HSE06 gives Rb2 S4 Se1 Te1 (P1) (-1.2% axial strain in the [001] direction) an atomic volume of 32.5 Å^3/atom.

HSEsol gives C$_{10}$H$_{8}$Cl$_{2}$CuI$_{2}$N$_{2}$ (P$\bar{1}$) (uniaxial [100] strain of +0.5%) (remark: doubtful) a hole effective mass (harmonic mean over directions) of 1.525 m_e.

r2SCAN+rVV10 predicts that InB$_{3}$N$_{2}$P$_{2}$ (Pmm2) (under biaxial strain of +3% in the (010) plane) has a median optical excitation energy of 2.277 eV, an E$_{strain}$ of 42.38 meV/atom and an average of the two in-plane principal stresses (tension taken as positive) of 15.18 GPa.

TM predicts that AgSnBi (P$\bar{4}$3m) (remark: doubtful: it includes the strain energy of another functional's geometry) has a heat of formation of 0.06 eV per atom.

MACE-MPA-0 (machine-learned potential) gives Sc$_{4}$IrCoNi$_{2}$ (R$\bar{3}$m) a heat of formation of -0.61 eV per atom.

HSE06 gives Sr$_{2}$Ca$_{4}$SeTe$_{5}$ (C2/m) (remark: doubtful) a m$_{e}$* of 0.35 m_e.

PBEsol predicts that V$_{3}$PtB$_{4}$ (Pmmm) (under biaxial strain of +3% in the (001) plane) has an atomic volume of 9.7 Å^3/atom.

HSE06 gives AlSbSe (Cm) a theoretical electronic band gap of 1.71 eV.

SevenNet-0 (machine-learned potential) predicts that Ti$_{6}$Al$_{2}$C (Fm$\bar{3}$m) has an atomic volume of 15.5 Å^3/atom.

r2SCAN gives Ir$_{2}$Ni (P$\bar{3}$m1) (under biaxial strain of -1.5% in the (11$\bar{2}$0) plane) a strain perpendicular to the (11$\bar{2}$0) plane of 1.022 %.

SevenNet-l3i5 (machine-learned potential) predicts that SrTa$_{2}$O$_{6}$ (strontium metatantalate) (C2/m) (under biaxial strain of +1% in the (100) plane) has an E$_{strain}$ of 1.639 meV/atom and an average of the two in-plane principal stresses (tension taken as positive) of 1.720 GPa.

HISS gives UCo$_{4}$Pb (F$\bar{4}$3m) a N(E) within ~0.2 eV of E$_{F}$ of 0.478 states/eV per atom.

evGW0@r2SCAN predicts that Au5LaS4 (P-1) has a theoretical direct gap E$_{g}$,dir of 1.557 eV.

MS2 predicts that AuCu$_{2}$GaS$_{4}$ (I$\bar{4}$2m) (under biaxial strain of +2% in the (001) plane) has a reflectivity at 589 nm of 4.254 %, an optical constant n at 589 nm of 1.418, an optical extinction coefficient at a wavelength of 589 nm of 0.278, an optical constant n at 193 nm of 2.090 and an optical extinction coefficient at a wavelength of 193 nm of 1.356.

r2SCAN predicts that Ru$_{2}$PO$_{5}$ (I4$_{1}$/amd) (at the lattice parameters of Fe$_{2}$PO$_{5}$) has an average nearest-neighbour interatomic distance of 1.723 angstrom and a Ru-site bond length averaged over the 6 nearest neighbours of 2.067 angstrom.

TASK gives Al$_{3}$B$_{2}$Sb$_{5}$ (I$\bar{4}$m2) a m$_{e}$* of 0.26 m_e.

rev-vdW-DF2 predicts that Ti15Al6Bi2As (Fmmm) (remark: doubtful: it includes the strain energy of another functional's geometry) has a heat of formation of -0.31 eV per atom.

PBEsol+U gives Rb$_{2}$MgMnF$_{6}$ (P4/mmm) (under biaxial strain of +0.5% in the (001) plane) (remark: not the ground state) a magnetic moment of 0.50 Bohr magnetons per atom.

MACE-MPA-0 (machine-learned potential) predicts that TiTaNbCo (F-43m) has an isotropic aggregate V$_{P}$ of 5.253 km s⁻¹, a transverse elastic wave velocity in the polycrystal of 2.422 km s⁻¹ and a Debye temperature from elastic constants of 324.9 K.

GFN1-xTB (tight binding) predicts that hexagonal close-packed rhodium has an energy relative to fcc of 51.38 meV/atom.

DSH gives chloranil (C$_{6}$Cl$_{4}$O$_{2}$) a theoretical direct gap E$_{g}$,dir of 4.420 eV.

PET-OMat-S (machine-learned potential) gives Fe$_{4}$IrPd$_{3}$ (P4/mmm) a Hill-averaged shear modulus G$_{H}$ of 79.01 GPa, a polycrystalline Young's modulus (Hill) of 200.2 GPa, a c$_{11}$ of 273.1 GPa, a c$_{12}$ of 30.70 GPa, a c$_{13}$ of 113.8 GPa and a c$_{33}$ of 229.7 GPa.

MS-PBEl predicts that CaAuAs (P$\bar{6}$m2) (uniaxial [1$\bar{1}$00] strain of -1.2%) has a N(E) within ~0.2 eV of E$_{F}$ of 0.258 states/eV per atom, a mean carrier speed at the Fermi energy of 4.780 10⁵ m/s, an E$_{strain}$ of 1.058 meV/atom and a uniaxial stress (+ tensile, − compressive) of -1.268 GPa.

MVS predicts that MgMnSi (P4/nmm) (-1.2% uniaxial strain along [001]) has a N(E) within ~0.2 eV of E$_{F}$ of 0.536 states/eV per atom, a spin polarisation near the Fermi level of 3.96 % and a largest single-site spin moment (m$_{max}$) of 2.897 μB.